| Compound | Case | Theory | Remark | Energy of a shear domain wall (Frenkel-Kontorova model) [eV/nm] | Energy of a tensile domain wall (Frenkel-Kontorova model) [eV/nm] | Width of a tensile domain wall (Frenkel-Kontorova model) [nm] |
|---|---|---|---|---|---|---|
| AbbA BccB-to-AbbA CaaC sliding transition of a parallel GaSe-type AlSe bilayer | sites lettered from the bottom, anions in capitals | r2SCAN+rVV10 | not checked against measurements | 0.638 | 1.042 | 7.73 |
| an antiparallel bilayer of CdBr2 sliding from AbC AcB to AbC BaC stacking | sites lettered from the bottom, anions in capitals | DFT-LDA | not checked against measurements | 0.398 | 0.680 | 5.03 |